{"compound": "Ge2SiC", "space_group": "R-3m, No. 166", "system": "at 1.5 GPa", "method": "GFN1-xTB (tight binding)", "volume [Å³/atom]": 18.6}
{"compound": "MnRuRhGa", "space_group": "R3m, No. 160", "method": "SevenNet-l3i5 (machine-learned potential)", "volume [Å³/atom]": 13.8}
{"compound": "VNi", "space_group": "Pm-3m", "method": "r²SCAN+rVV10", "volume [Å³/atom]": 12.3}
{"compound": "Y3NbO7", "space_group": "Cmcm", "method": "PBEsol", "volume [Å³/atom]": 12.8}
{"compound": "TaW2S6", "space_group": "Cm", "method": "r²SCAN+D3(BJ)", "volume [Å³/atom]": 18.3}
{"compound": "TaMnCoAl", "space_group": "F-43m, No. 216", "method": "GAM", "volume [Å³/atom]": 13.0}
{"compound": "Ga5Al3TeSe7", "space_group": "P3m1, No. 156", "system": "-2.25% biaxial strain in the (0001) plane", "method": "r²SCAN+D3(BJ)", "volume [Å³/atom]": 24.5}
{"compound": "Ba2PbTe3", "space_group": "P-3m1, No. 164", "system": "-2% biaxial strain in the (0001) plane", "method": "PBEsol", "volume [Å³/atom]": 38.3}
{"compound": "RbKOsO2F4", "space_group": "Cm", "method": "SevenNet-l3i5 (machine-learned potential)", "volume [Å³/atom]": 16.4}
{"compound": "SrFeAl2", "space_group": "Cmcm, No. 63", "method": "PBEsol", "remark": "not the ground state", "volume [Å³/atom]": 20.5}
{"compound": "B2SbAs", "space_group": "Cm, No. 8", "system": "Cm order with 44% unlike pairs", "method": "HSE06", "volume [Å³/atom]": 15.7}
{"compound": "WCoRu3", "space_group": "Cm", "system": "-0.5% uniaxial strain along [001]", "method": "r2SCAN", "volume [Å³/atom]": 13.4}